DFT results

r²SCAN gives the Sn_N defect in Nb4N3 (I4/mmm, #139) (lowest-energy inequivalent site, rich limits bounded by the elemental phases or spontaneous vacancy formation, competing compounds not considered) (remark: not checked against measurements) a solution energy (Nb-rich, Sn from bulk Sn) of 7.33 eV and a solution energy (N-rich, Sn from bulk Sn) of 9.50 eV.
RPBE on r2SCAN geometries predicts that Bi on W's site in WSi2 (I4/mmm) (remark: not checked against measurements; may not be converged with the cell's size) has a solution energy (against bulk Bi and bulk W) of 7.50 eV.
r2SCAN+rVV10 on rescaled r2SCAN geometries predicts that the Cl_i defect in TaN (P-6m2, #187) (ground-state site, kick-out geometry with Cl on the N site, Cl neighbors: 6 Ta and 4 N, matrix N shifted off-lattice, Cl source gas: Cl2) (remark: not checked against measurements; the small cell strains the interstitial, raising its energy) has a solution energy (without zero-point energy) of 9.04 eV and a solution energy (with zero-point energy from r2SCAN) of 9.11 eV.
r²SCAN predicts that the Ni_W defect in W (Pm-3n, #223) (lowest-energy inequivalent site) (remark: not checked against measurements) has a solution energy (against bulk Ni) of 0.66 eV.
r2SCAN+rVV10 on r2SCAN geometries gives an extra Ge atom in amorphous Ta2O5 (charge +2, Fermi level at mid-gap, mean over cells' lowest sites) (remark: not checked against measurements; a learned potential made the glass) a solution energy (against bulk Ge) of -0.94 eV and a solution energy (against a free Ge atom) of -5.00 eV.
optB86b-vdW on r2SCAN geometries gives the Mn_Al defect in OsAl (Pm-3m, #221) (chemical-potential range limited by precipitation of the pure elements or by vacancies forming spontaneously, without other compounds as competing phases) (remark: not checked against measurements) a solution energy (Os-rich, Mn from bulk Mn) of -0.14 eV and a solution energy (Al-rich, Mn from bulk Mn) of 0.60 eV.
r2SCAN on r2SCAN+rVV10 geometries predicts that one triplet O2 molecule in vitreous Ta2O5 (lowest-energy interstitial site of one cell, centre 2.45 Å from the nearest pristine host atom, shortest nonbonded contact O···O 2.60 Å) (remark: not checked against measurements; a learned potential made the glass; the search can miss sites where the gas takes an electron or reacts) has a solution energy (from the free gas, negative if bound) of 0.32 eV.
PBEsol on r2SCAN geometries gives Ge on W's site in WC (P-6m2) (remark: not checked against measurements) a solution energy (against bulk Ge and bulk W) of 5.39 eV.
PBEsol on rescaled r2SCAN geometries gives the bound He–vacancy pair, with the vacancy on the Si site, in TiSi2 (Cmcm, #63) (lowest of the inequivalent Si sites, He coordinated by 6 Ti and 6 Si, vacancy formation included, He from He gas, removed Si referenced to the pure element) (remark: not checked against measurements) a solution energy (without zero-point energy) of 2.75 eV and a solution energy (with zero-point energy from r2SCAN) of 2.83 eV.
RPBE on r2SCAN geometries predicts that the Mg_i defect in ZrB2 (P6/mmm, #191) (remark: not checked against measurements; may not be converged with the cell's size; it pushes an atom of B off its site) has a solution energy (against bulk Mg) of 9.92 eV.
RPBE on r2SCAN geometries gives the Ta_Mo defect in Mo3Si (Pm-3n, #223) (remark: not checked against measurements) a solution energy (against bulk Ta and bulk Mo) of -0.18 eV.
RPBE on r2SCAN geometries predicts that the Cu_Mo defect in Mo3Al (Pm-3n, #223) (remark: not checked against measurements) has a solution energy (against bulk Cu and bulk Mo) of 1.66 eV.
RPBE on r2SCAN geometries gives the Bi_Zr defect in ZrN (Fm-3m, #225) (remark: not checked against measurements) a solution energy (against bulk Bi and bulk Zr) of 7.10 eV.
r2SCAN+rVV10 on r2SCAN geometries predicts that amorphous LaAlO3 with one added Rh atom (charge +2, Fermi level at the gap centre, ⟨lowest-energy site⟩ averaged over the simulation cells) (remark: not checked against measurements; a learned potential made the glass) has a solution energy (against bulk Rh) of 2.23 eV and a solution energy (against a free Rh atom) of -3.55 eV.
DD-PBE0 on r2SCAN geometries predicts that amorphous As2Se3 with one added Rh atom (total cell charge 0, mean over cells of the lowest-energy site) (remark: not checked against measurements; a learned potential made the glass; the guest binds to a flaw of the glass in some cells) has a solution energy (against a free Rh atom) of -5.43 eV.
r2SCAN+rVV10 on rescaled r2SCAN geometries gives N trapped at a vacancy in Re (P63/mmc) (N next to 5 Re, including the vacancy's formation, N taken from NH3 with release of H2) (remark: not checked against measurements) a solution energy (without zero-point energy) of 3.44 eV and a solution energy (with zero-point energy from r2SCAN) of 3.03 eV.
r²SCAN gives amorphous Ta2N with one added Al atom (atom relaxed after insertion at the largest voids, unweighted mean over sites) (remark: not checked against measurements; a learned potential made the glass; the glass settled further at some sites; an estimate, as the glass settled further at some sites) a solution energy (against bulk Al) of 0.23 eV.
RPBE on rescaled r2SCAN geometries predicts that the bound P–vacancy pair, with the vacancy on the Ru site, in Ru2Al3 (I4/mmm, #139) (P coordination: 4 Ru + 5 Al, one Al shifted from Al site to Ru site, includes vacancy creation, reference states: gaseous P2 for P, pure element for removed Ru) (remark: not checked against measurements) has a solution energy (without zero-point energy) of 0.11 eV and a solution energy (with zero-point energy from r2SCAN) of 0.15 eV.
r2SCAN+rVV10 predicts that one NO molecule in low-density amorphous SiO2 (energetically preferred site in one glass model, centered 3.11 Å from the nearest atom of the unperturbed network, closest approach N–O at 2.94 Å) (remark: not checked against measurements; the glass is a bond-switching model; the search can miss sites where the gas takes an electron or reacts) has a solution energy (from the free gas, negative if bound) of -0.31 eV and a zero-point correction to the solution energy of 0.02 eV.
RPBE on r2SCAN geometries predicts that vanadium incorporated on the Al sublattice in RuAl (Pm-3m, #221) (chemical-potential range limited by precipitation of the pure elements or by vacancies forming spontaneously, without other compounds as competing phases) (remark: not checked against measurements) has a solution energy (Ru-rich, V from bulk V) of -1.28 eV and a solution energy (Al-rich, V from bulk V) of -0.01 eV.
r2SCAN+rVV10 on rescaled r2SCAN geometries gives the F_i defect in Nb2N (P-31m, #162) (most stable configuration, F chemical potential from HF (reactant) and H2 (product)) (remark: not checked against measurements) a solution energy (without zero-point energy) of 1.87 eV and a solution energy (with zero-point energy from r2SCAN) of 1.84 eV.
r2SCAN on r2SCAN+rVV10 geometries predicts that one NH3 molecule in Si40O70 model of amorphous SiOₓ with x = 1.75 (energetically preferred site in one glass model, centered 2.29 Å from the nearest atom of the unperturbed network, closest approach H–O at 1.94 Å) (remark: not checked against measurements; the glass is a bond-switching model) has a solution energy (from the free gas, negative if bound) of -0.42 eV.
r²SCAN gives P trapped at a vacancy of Al in Ni3Al (Pm-3m) (P next to 12 Ni, including the vacancy's formation, P taken from P2 gas, removed Al referred to the pure element) (remark: not checked against measurements; run without spin, though r2SCAN would give the crystal moments) a solution energy (without zero-point energy) of -0.43 eV and a solution energy (with zero-point energy) of -0.43 eV.
rev-vdW-DF2 on r2SCAN+rVV10 geometries predicts that one triplet O2 molecule in vitreous MgSiO3 (energetically preferred site in one glass model, centered 2.25 Å from the nearest atom of the unperturbed network, closest approach O–Mg at 2.48 Å) (remark: not checked against measurements; a learned potential made the glass; the search can miss sites where the gas takes an electron or reacts) has a solution energy (from the free gas, negative if bound) of 0.48 eV.